Relaxed structures from a DFT study of HfCp2Cl2 adsorbed on Si(100)-(2×1), with one Cl on each dimer atom

They can include metastable forms and reference structures, such as a clean host or a free molecule. Learned potentials proposed many of the starting structures, and made any amorphous part.

A slab (C10Cl10H26HfSi56), relaxed in r2SCAN+rVV10 with the first 32 atoms held:
103
Lattice="10.8715 0 0 0 10.8715 0 0 0 32" pbc="T T F"
H 0.805 0.805 5.004
H 6.24 0.804 5
H 1.913 1.913 5.004
H 7.35 1.914 5
H 3.523 3.523 5.004
H 8.958 3.522 5
H 4.63 4.63 5.004
H 10.068 4.632 5
H 0.804 6.24 5
H 6.241 6.241 5.004
H 7.348 7.348 5.004
H 1.914 7.35 5
H 3.522 8.958 5
H 8.959 8.959 5.004
H 4.632 10.068 5
H 10.066 10.066 5.004
Si 0 0 5.927
Si 5.436 0 5.927
Si 2.718 2.718 5.927
Si 8.154 2.718 5.927
Si 0 5.436 5.927
Si 5.436 5.436 5.927
Si 2.718 8.154 5.927
Si 8.154 8.154 5.927
Si 4.077 1.359 7.286
Si 9.513 1.359 7.286
Si 1.359 4.077 7.286
Si 6.795 4.077 7.286
Si 4.077 6.795 7.286
Si 9.513 6.795 7.286
Si 1.359 9.513 7.286
Si 6.795 9.513 7.286
Si 8.133 0.022 8.64
Si 5.458 2.696 8.643
Si 10.852 2.738 8.643
Si 8.175 5.414 8.644
Si 2.696 5.457 8.64
Si 0.023 8.132 8.643
Si 5.413 8.176 8.643
Si 2.74 10.849 8.645
Si 1.36 1.357 9.926
Si 4.075 4.077 9.92
Si 6.793 6.796 9.923
Si 9.514 9.516 9.92
Si 6.795 1.355 10.076
Si 9.514 4.075 10.076
Si 1.362 6.794 10.076
Si 4.077 9.511 10.08
Si 2.72 2.718 11.245
Si 5.43 5.438 11.241
Si 8.153 8.16 11.24
Si 0 10.868 11.248
Si 8.156 2.711 11.47
Si 0.005 5.433 11.47
Si 2.718 8.151 11.478
Si 5.438 10.87 11.477
Si 9.578 1.289 12.729
Si 4.012 1.422 12.726
Si 1.426 4.009 12.727
Si 6.726 4.135 12.708
Si 4.141 6.726 12.733
Si 9.453 6.864 12.707
Si 6.862 9.447 12.732
Si 1.292 9.573 12.731
Si 2.215 0.499 13.939
Si 0.505 2.211 13.94
Si 4.933 3.223 13.933
Si 3.218 4.931 13.949
Si 7.656 5.933 13.901
Si 5.948 7.64 13.938
Si 10.367 8.648 13.946
Si 8.661 10.365 13.948
Cl 8.206 5.42 15.818
Cl 2.718 -0.001 15.872
Cl 0.028 2.728 15.871
Cl 5.452 2.727 15.869
Cl 2.719 5.412 15.885
Cl 5.494 8.103 15.895
Cl 10.85 8.121 15.876
Cl 8.175 10.867 15.887
H 8.224 2.986 17.31
H 8.58 7.278 18.11
H 6.349 5.803 18.175
C 8.144 2.806 18.371
Cl 10.555 5.103 18.427
H 6.053 3.407 18.827
H 10.177 2.058 18.899
C 6.91 6.139 19.033
C 8.073 6.939 18.999
C 9.173 2.301 19.21
C 7.005 3.033 19.171
Hf 8.721 4.686 19.928
C 8.496 7.159 20.327
C 6.595 5.889 20.397
C 8.669 2.227 20.52
C 7.336 2.705 20.509
H 9.386 7.686 20.632
H 5.752 5.321 20.759
C 7.571 6.524 21.191
H 9.22 1.919 21.393
H 6.682 2.779 21.365
Cl 9.989 4.656 21.962
H 7.634 6.493 22.267

A slab (C10Cl10H26HfSi56), relaxed in r2SCAN+rVV10 with the first 32 atoms held:
103
Lattice="10.8715 0 0 0 10.8715 0 0 0 32" pbc="T T F"
H 0.805 0.805 5.004
H 6.24 0.804 5
H 1.913 1.913 5.004
H 7.35 1.914 5
H 3.523 3.523 5.004
H 8.958 3.522 5
H 4.63 4.63 5.004
H 10.068 4.632 5
H 0.804 6.24 5
H 6.241 6.241 5.004
H 7.348 7.348 5.004
H 1.914 7.35 5
H 3.522 8.958 5
H 8.959 8.959 5.004
H 4.632 10.068 5
H 10.066 10.066 5.004
Si 0 0 5.927
Si 5.436 0 5.927
Si 2.718 2.718 5.927
Si 8.154 2.718 5.927
Si 0 5.436 5.927
Si 5.436 5.436 5.927
Si 2.718 8.154 5.927
Si 8.154 8.154 5.927
Si 4.077 1.359 7.286
Si 9.513 1.359 7.286
Si 1.359 4.077 7.286
Si 6.795 4.077 7.286
Si 4.077 6.795 7.286
Si 9.513 6.795 7.286
Si 1.359 9.513 7.286
Si 6.795 9.513 7.286
Si 8.132 0.022 8.64
Si 5.458 2.696 8.643
Si 10.849 2.741 8.642
Si 8.176 5.415 8.645
Si 2.696 5.458 8.64
Si 0.022 8.132 8.643
Si 5.416 8.174 8.643
Si 2.74 10.85 8.644
Si 1.358 1.362 9.921
Si 4.079 4.082 9.92
Si 6.796 6.796 9.927
Si 9.508 9.512 9.92
Si 6.799 1.36 10.076
Si 9.514 4.077 10.08
Si 1.36 6.793 10.076
Si 4.08 9.511 10.076
Si 10.865 0.002 11.238
Si 2.717 2.726 11.239
Si 5.436 5.436 11.248
Si 8.154 8.156 11.251
Si 8.155 2.718 11.478
Si 0.001 5.437 11.477
Si 2.722 8.148 11.47
Si 5.444 10.869 11.47
Si 9.579 1.292 12.73
Si 4.021 1.432 12.704
Si 1.429 4.016 12.73
Si 6.731 4.144 12.729
Si 4.145 6.729 12.731
Si 9.45 6.862 12.73
Si 6.862 9.448 12.736
Si 1.29 9.574 12.703
Si 2.225 0.499 13.895
Si 0.517 2.207 13.931
Si 4.933 3.219 13.938
Si 7.652 5.941 13.943
Si 10.378 8.658 13.94
Si 8.664 10.366 13.948
Si 3.225 4.934 13.95
Si 5.939 7.652 13.951
Cl 2.74 10.825 15.81
Cl 0.054 2.663 15.892
Cl 5.422 2.696 15.87
Cl 2.737 5.43 15.886
Cl 8.158 5.434 15.873
Cl 5.425 8.132 15.883
Cl 0.039 8.173 15.868
Cl 8.185 10.855 15.892
H 0.433 10.718 17.558
H 4.841 10.599 17.866
H 3.27 1.891 18.026
Cl 2.767 8.554 18.444
C 0.38 10.839 18.629
C 4.572 0.248 18.771
C 3.724 1.374 18.858
H 0.944 2.096 18.923
C 0.658 1.147 19.348
H 10.673 8.803 19.324
C 0.034 9.828 19.564
Hf 2.462 10.403 19.956
C 4.952 10.752 20.08
C 3.607 1.725 20.231
H 5.552 9.898 20.351
H 3.043 2.554 20.627
C 0.516 0.862 20.731
C 0.101 10.385 20.853
C 4.368 0.805 20.979
H 0.667 1.556 21.544
H 10.802 9.861 21.779
Cl 2.734 9.177 21.998
H 4.455 0.779 22.054
